Calculated properties

Task: estimate the r²SCAN+rVV10 result for an α-In2Se3-type monolayer of In2S3 (at +2% biaxial strain, uniform polarization reversal at fixed lattice, starting with the fourfold metal below and sixfold above, s is the path length over all atoms) (remark: not checked against measurements).
Answer: height of the middle anion above the metals' mean at s = 2.17 Å 0.07 Å and height of the middle anion above the metals' mean at s = 2.47 Å 0.00 Å